- Cs2H2SiP4O14(001) slab (#2), O termination above Cs, from the bulk band edges: r²SCAN EA 0.80 eV
- HgZn2S3(100) slab (#43), S termination above HgZn2S, from the bulk band edges: HSE06 EA 4.39 eV
- Tl2HgSnSe4(100) slab (#121), 2 Se termination above Tl2HgSn, from the bulk band edges: r2SCAN+rVV10 EA 4.53 eV
- alpha-KGdW2O8(11-1) slab, O termination above K, from the bulk band edges: HSE06 EA 3.50 eV
- CsOH·3H2O(001) slab (#14), CsH termination above O, from the bulk band edges: r2SCAN+rVV10 EA 0.05 eV
- double perovskite La2CoFeO6(10-11) slab (#148), a half layer of Co termination above O, from the bulk band edges: HSE06 EA 2.04 eV
- CuTi2O5(100) slab (#15), CuO termination above O, from the bulk band edges: r²SCAN EA 4.96 eV
- CuAlSe2(100) slab (#84), a half layer of Cu termination above Se, from the bulk band edges: HSE06 EA 3.06 eV
- cubic spinel CuIn5S8(110) slab, a half layer of In2S4 termination above CuIn3S4, from the bulk band edges: HSE06 EA 5.28 eV
- CsLa2CuSe4(001) slab (#63), Se termination above La, from the bulk band edges: HSE06 EA 3.71 eV
- ThTi2O6(110) slab (#15), O termination above O and Ti, from the bulk band edges: r²SCAN EA 4.21 eV
- rock-salt ZnO (Fm-3m), (210) surface, ending in ZnO over ZnO, from the bulk band edges: r²SCAN EA 3.83 eV [expt.: ZnO (wurtzite, P63mc): electron affinity = 4.57 eV (298 K)]